DFT results

* orthorhombic AgZnMgF5 (No. 36): LDA volume 12.1 Å³ per atom